Calculated properties

- monoclinic VHfO$_4$ (P2/c, no. 13), (010) surface, 15.3 Å thick film: DFT (r2SCAN) ionization potential 5.67 eV